First-principles data

With r2SCAN+rVV10 with HSE06 band edges, we obtain for the interface between Ir (111) and Y2Si2O7 (110) (thortveitite type) a Schottky barrier height for electrons of 3.03 eV.